Task: estimate the bond-order (force field) result for CdZnTe2 (P3m1) (-3% uniaxial strain along [11-20], other dimensions held).
Answer: lowest zone-center optical phonon frequency (negative if imaginary) 61.04 cm-1

Task: estimate the DFT (r2SCAN) result for TaWN₂ (Pmm2, #25) (+3% biaxial strain in (100), no Poisson relaxation).
Answer: calculated E_g 0.0 eV

Q: What does MACE-MPA-0 (machine-learned potential) give for copper stannate (R32, #155)?
A: The elastic stiffness constant C11 is 211.1 GPa, the elastic stiffness constant C12 is 157.1 GPa, the elastic stiffness constant C13 is 111.9 GPa, the elastic stiffness constant C33 is 232.9 GPa and the elastic stiffness constant C44 is 14.26 GPa.

Q: What does DFT-PBEsol give for La₂MnCoSi₂ (P-4m2, #115) (uniaxial [110] strain of +2.4%) (remark: doubtful)?
A: The average strain perpendicular to the loading direction is -0.623 %.